With DFT (r2SCAN), we obtain for 1T-CrSe2 a heat of formation of -0.64 eV/atom.